Task: estimate the RPBE//rev-vdW-DF2 result for the Rh(CH2CHCHCH2) + O → Rh(CH2CHCCH2) + OH reaction with all species adsorbed on Rh(111) (remark: this method puts whole depositions too far uphill).
Answer: ΔE_rxn (species adsorbed separately) 0.53 eV

Q: What does r²SCAN+rVV10//rev-vdW-DF2 give for Ru(CO)3* dissociation into Ru(CO)2* and CO* on Ru(10-15) (remark: this method puts whole depositions too far uphill)?
A: The ΔE_rxn (species adsorbed separately) is -0.32 eV.

Q: What does RPBE//r²SCAN+rVV10 give for the etch step Cl(g) → Cl (on the site's own Si), with none of the surface's bonds parted (the first reaction of Cl• near the Si-Si back bond of (*Si)3SiCl) on Si(111) terminated with one H per outermost Si atom (1.15 nm² supercell) (remark: not checked against measurements; its electronic state is in doubt; without the halogen atom's spin-orbit coupling)?
A: The energy change from the separated reactants to the product is -0.85 eV.

Task: estimate the r²SCAN+rVV10//rev-vdW-DF2 result for COH* → CO* + H* on Mo(111) (remark: not checked against measurements).
Answer: ΔE_rxn (species adsorbed separately) -1.00 eV